DFT results

compound & system & theory & remark & result \\
\hline
gaseous SiF(OEt) & name: ethoxofluorosilicon & r²SCAN-D4//ωB97X-D3(BJ) & not checked against measurements & vertical ionisation energy (VIE) 9.67 eV; adiabatic ionisation energy 9.03 eV \\
gaseous NiCpH & name: (cyclopentadienyl)hydridonickel & PBE0-D3(BJ)//ωB97X-D3(BJ) & not checked against measurements & vertical ionisation energy (VIE) 8.41 eV; AIE (cation rearranges) 7.03 eV; E(neutral) − E(anion) at the anion's equilibrium geometry 1.44 eV \\
gaseous SiMe3(CH2tBu) & name: trimethyl(neopentyl)silane & r²SCAN-D4//ωB97X-D3(BJ) & not checked against measurements & vertical ionisation energy (VIE) 9.20 eV; adiabatic ionisation energy 8.39 eV \\
gaseous XeF2 & name: xenon difluoride & CCSD(T)//ωB97X-D3(BJ) & not checked against measurements & vertical ionisation energy (VIE) 12.39 eV; adiabatic ionisation energy 12.36 eV; vertical EA 0.49 eV; EA_adiab 2.30 eV; E(neutral) − E(anion) at the anion's equilibrium geometry 4.28 eV \\
gaseous CrCp2 & name: bis(cyclopentadienyl)chromium & PBE0-D3(BJ)//ωB97X-D3(BJ) & - & vertical ionisation energy (VIE) 5.36 eV; adiabatic ionisation energy 5.31 eV \\
gaseous PbMe4 & name: tetramethyllead & PBE0-D3(BJ)//ωB97X-D3(BJ) & not checked against measurements & vertical ionisation energy (VIE) 8.86 eV; adiabatic ionisation energy 8.02 eV \\
gaseous Si(SH)3 & name: tris(sulfanyl)silicon & PBE0-D3(BJ)//ωB97X-D3(BJ) & not checked against measurements & vertical ionisation energy (VIE) 7.77 eV; adiabatic ionisation energy 6.76 eV; vertical EA 1.32 eV; EA_adiab 2.15 eV; E(neutral) − E(anion) at the anion's equilibrium geometry 2.98 eV \\
gaseous AuBr & name: gold monobromide & ωB97M-V//ωB97X-D3(BJ) & not checked against measurements; includes a large, rough spin-orbit shift & vertical ionisation energy (VIE) 9.67 eV; adiabatic ionisation energy 9.66 eV \\
gaseous VO(OMe)3 & name: trimethoxooxovanadium & r²SCAN-D4//ωB97X-D3(BJ) & not checked against measurements & vertical ionisation energy (VIE) 9.22 eV; adiabatic ionisation energy 9.21 eV; vertical EA 0.00 eV; EA_adiab 1.00 eV; E(neutral) − E(anion) at the anion's equilibrium geometry 1.90 eV \\
gaseous SbS2 & name: antimony disulfide & PBE0-D3(BJ)//ωB97X-D3(BJ) & not checked against measurements & vertical ionisation energy (VIE) 9.09 eV; AIE (cation rearranges) 7.48 eV; vertical EA 3.09 eV; EA_adiab 3.33 eV; E(neutral) − E(anion) at the anion's equilibrium geometry 3.41 eV \\
gaseous CoI3 & name: cobalt triiodide & ωB97M-V//ωB97X-D3(BJ) & not checked against measurements & vertical ionisation energy (VIE) 8.88 eV; AIE (cation rearranges) 8.35 eV \\
gaseous SO2Cl2 & name: sulfuryl chloride & ωB97M-V//ωB97X-D3(BJ) & not checked against measurements & vertical ionisation energy (VIE) 12.34 eV; adiabatic ionisation energy 11.83 eV; vertical EA 0.83 eV; E(neutral) − E(anion) at the anion's equilibrium geometry 4.43 eV \\
gaseous BCl(NEt2) & name: chloro(diethylamido)boron & ωB97M-V//ωB97X-D3(BJ) & not checked against measurements & vertical ionisation energy (VIE) 7.58 eV; adiabatic ionisation energy 5.97 eV; vertical EA 0.16 eV; EA_adiab 0.67 eV; E(neutral) − E(anion) at the anion's equilibrium geometry 1.24 eV \\
gaseous TaI3 & name: tantalum triiodide & ωB97M-V//ωB97X-D3(BJ) & not checked against measurements; a ground state's spin is unsure & vertical ionisation energy (VIE) 7.26 eV; adiabatic ionisation energy 7.16 eV; EA_adiab 2.03 eV \\
gaseous PdO(OH) & name: hydroxooxopalladium & PBE0-D3(BJ)//ωB97X-D3(BJ) & not checked against measurements & vertical ionisation energy (VIE) 10.05 eV; adiabatic ionisation energy 9.99 eV; vertical EA 2.52 eV; EA_adiab 2.59 eV; E(neutral) − E(anion) at the anion's equilibrium geometry 2.67 eV \\
gaseous RhMeF2 & name: difluoro(methyl)rhodium & r²SCAN-D4//ωB97X-D3(BJ) & not checked against measurements & vertical ionisation energy (VIE) 9.79 eV; adiabatic ionisation energy 9.65 eV; vertical EA 2.18 eV; EA_adiab 2.43 eV; E(neutral) − E(anion) at the anion's equilibrium geometry 2.67 eV \\
gaseous Ti(NMe2)(OH)3 & name: (dimethylamido)trihydroxotitanium & PBE0-D3(BJ)//ωB97X-D3(BJ) & not checked against measurements & vertical ionisation energy (VIE) 8.24 eV; adiabatic ionisation energy 7.39 eV; EA_adiab 0.34 eV; E(neutral) − E(anion) at the anion's equilibrium geometry 1.05 eV \\
gaseous CoCp(N2) & name: (cyclopentadienyl)(dinitrogen)cobalt & r²SCAN-D4//ωB97X-D3(BJ) & - & vertical ionisation energy (VIE) 7.21 eV \\
gaseous SiCl3(OH) & name: trichloro(hydroxy)silane & ωB97M-V//ωB97X-D3(BJ) & not checked against measurements & vertical ionisation energy (VIE) 11.77 eV; adiabatic ionisation energy 11.18 eV; EA_adiab 0.41 eV; E(neutral) − E(anion) at the anion's equilibrium geometry 2.70 eV \\
gaseous Mo(EtCp)(CO)(NO) & name: carbonyl(ethylcyclopentadienyl)(nitrosyl)molybdenum & ωB97M-V//ωB97X-D3(BJ) & not checked against measurements; the double hybrid and the other functionals disagree & vertical ionisation energy (VIE) 7.07 eV; adiabatic ionisation energy 6.64 eV \\
gaseous RhI(CO)2 & name: dicarbonyliodorhodium & PBE0-D3(BJ)//ωB97X-D3(BJ) & not checked against measurements & vertical ionisation energy (VIE) 8.81 eV; adiabatic ionisation energy 8.76 eV; EA_adiab 2.40 eV \\
gaseous BMe2(SiCl3) & name: dimethyl(trichlorosilyl)borane & CCSD(T)//ωB97X-D3(BJ) & not checked against measurements & vertical ionisation energy (VIE) 10.18 eV; adiabatic ionisation energy 9.24 eV; vertical EA 0.37 eV; EA_adiab 1.02 eV; E(neutral) − E(anion) at the anion's equilibrium geometry 1.56 eV \\
gaseous Co(CO)3 & name: tricarbonylcobalt & CCSD(T)//ωB97X-D3(BJ) & spin-contaminated & vertical ionisation energy (VIE) 7.94 eV \\
gaseous Al(EtCp)Me & name: (ethylcyclopentadienyl)(methyl)aluminium & PBE0-D3(BJ)//ωB97X-D3(BJ) & not checked against measurements & vertical ionisation energy (VIE) 6.02 eV; adiabatic ionisation energy 4.90 eV; vertical EA 0.19 eV; adiabatic electron affinity EA_ad (anion undergoes rearrangement) 0.92 eV; vertical detachment energy of the rearranged anion 1.85 eV \\
gaseous CoCl2 & name: cobalt dichloride & ωB97M-V//ωB97X-D3(BJ) & not checked against measurements & vertical ionisation energy (VIE) 10.92 eV; adiabatic ionisation energy 10.82 eV; vertical EA 2.46 eV; EA_adiab 2.53 eV; E(neutral) − E(anion) at the anion's equilibrium geometry 2.77 eV \\
gaseous α-terpinene & name: 1-isopropyl-4-methyl-1,3-cyclohexadiene & CCSD(T)//ωB97X-D3(BJ) & - & vertical ionisation energy (VIE) 7.83 eV; adiabatic ionisation energy 7.56 eV \\
gaseous InCl3 & name: indium trichloride & CCSD(T)//ωB97X-D3(BJ) & not checked against measurements & vertical ionisation energy (VIE) 11.93 eV; adiabatic ionisation energy 11.11 eV; vertical EA 1.13 eV; EA_adiab 2.40 eV; E(neutral) − E(anion) at the anion's equilibrium geometry 3.47 eV \\
gaseous BeMe & name: methylberyllium & ωB97M-V//ωB97X-D3(BJ) & not checked against measurements & vertical ionisation energy (VIE) 7.64 eV; adiabatic ionisation energy 7.62 eV; vertical EA 0.61 eV; EA_adiab 0.65 eV; E(neutral) − E(anion) at the anion's equilibrium geometry 0.64 eV \\
gaseous SiH2(SiMe3) & name: dihydrido(trimethylsilyl)silicon & B2GP-PLYP-D3(BJ)//ωB97X-D3(BJ) & not checked against measurements & vertical ionisation energy (VIE) 7.65 eV; vertical EA 0.84 eV; EA_adiab 1.45 eV; E(neutral) − E(anion) at the anion's equilibrium geometry 2.11 eV \\
gaseous IMe & name: 1,3-dimethylimidazol-2-ylidene & r²SCAN-D4//ωB97X-D3(BJ) & this method's mean absolute error is over its lab check's limit & vertical ionisation energy (VIE) 7.91 eV \\
gaseous InMe2(SiH3) & name: dimethyl(silyl)indium & B2GP-PLYP-D3(BJ)//ωB97X-D3(BJ) & not checked against measurements & vertical ionisation energy (VIE) 8.76 eV; adiabatic ionisation energy 7.83 eV; vertical EA 0.11 eV; EA_adiab 0.59 eV; E(neutral) − E(anion) at the anion's equilibrium geometry 1.30 eV \\
gaseous GeH3(OH) & name: hydroxygermane & CCSD(T)//ωB97X-D3(BJ) & not checked against measurements & vertical ionisation energy (VIE) 11.20 eV; adiabatic ionisation energy 10.80 eV \\